| formula | symmetry | functional | energy of mixing from Ta5Fe and Nb5Fe in the C2/m structure [meV/atom] | Poisson's ratio (Hill average) | longitudinal speed of sound in a polycrystal [km/s] | transverse speed of sound in a polycrystal [km/s] | elastic Debye temperature [K] |
|---|---|---|---|---|---|---|---|
| FeNb₃Ta₂ | Cm, No. 8 | PBEsol | 15.28 | 0.359 | 4.930 | 2.309 | 305.1 |